Computed values

Zn₂SSe (P4̄m2) (under +3% of biaxial strain in the (001) plane) was studied in DFT (PBE), where its calculated widest gap near the Fermi level equals 1.305 eV and its calculated gap between filled and empty levels equals 1.305 eV.